First-principles data

Compound & Symmetry & Theory & Remark & Alloy formation enthalpy from the P2/m parent compounds Ba3STeSe and Sr3STeSe [meV atom⁻¹] \\
\hline
Ba2SrSTeSe & Pm & rev-vdW-DF2 & doubtful: it includes the strain energy of another functional's geometry & 8.173 \\